First-principles data

Crystal  Space group  Case  Theory  Remark  Result
Al3 Be2 Cu5 Y2  #12  -  HSEsol  -  mean energy of a set of vacancies 1.86 eV
FeZr3Ru2Te3  Imm2  -  r²SCAN+rVV10  -  calculated band gap 1.37 eV
(001) Nb4 O19 Sb4 W1 surface  #9  -  r2SCAN meta-GGA  may be polar  surface energy 0.83 J/m2
Fe7 Si1 Zr4  #164  -  r2SCAN meta-GGA  -  net moment 1.01 μB/atom
Cs1 Fr1 S1  #129  -  rev-vdW-DF2  -  net moment 0.00 μB/atom
Ba3 Br1 Ca4 Cl1 H12  #107  -  r2SCAN meta-GGA  -  volume 17.7 Å³/atom
Pd1 Pt1 Se2  #84  neutral selenium vacancy (V_Se), Se-rich  r2SCAN meta-GGA  -  defect formation energy 3.24 eV
Be1 Cd4 S5  #82  -  HSE06 hybrid DFT  -  calculated band gap 2.59 eV
(001) Ag2 Nb7 O19 surface  #5  -  r2SCAN meta-GGA  -  surface energy 1.10 J/m2
Hf6 La2 N15 Y5  #12  -  r2SCAN meta-GGA  -  shear modulus 105 GPa; Young's modulus 264 GPa
Ba3Sn2Te6  R-3c  interstitial H  r²SCAN, against HSE06's band edges  -  defect's acceptor level, above the valence-band top 0.81 eV; defect's deepest level, from the nearer band edge 0.63 eV; formation energy of interstitial H⁺ at the valence-band top 0.84 eV
Bi1 La1 O4  #4  -  r2SCAN meta-GGA  -  net moment 0.00 μB/atom
Sr3Cu2Mo4O16  P-1  -  HSE06 hybrid DFT  -  calculated band gap 2.64 eV
Mg3 S4 Zn1  #215  -  r2SCAN meta-GGA  -  net moment 0.00 μB/atom
Al3 Sb1 Se1 Te2  #7  -  HSE06 hybrid DFT  -  calculated band gap 2.42 eV
Li8 Mg3 S10 Zn3  #25  phosphorus-on-sulfur substitution (P_S)  r2SCAN meta-GGA  -  room-temperature width of the acceptor's emission band 0.43 eV